Computed values

NbTaO5 (space group P21/m, no. 11), uniaxial strain ε = -3.6% along [010] by PBEsol → energy relative to the unstrained cell 14.07 meV/atom, uniaxial stress, positive in tension -8.667 GPa
Pb6S3SeTe2 (space group C2/m, no. 12), (100) in-plane biaxial strain of +1% by PBE → energy relative to the unstrained cell 1.634 meV/atom, mean in-plane stress, positive in tension 0.854 GPa